Crystal  Symmetry  Theory  Result
Ga2 Ho1 Ni1  Cmcm  DFT-r2SCAN  reflectance (λ = 450 nm) 47 %; reflectance (λ = 550 nm) 52 %; reflectance (λ = 633 nm) 60 %; reflectance (λ = 650 nm) 61 %
rutile-type ZrO2  P42/mnm  DFT-r2SCAN  in-plane (ab) electron effective mass 1.1 m₀; electron effective mass me* along the c direction 0.90 m₀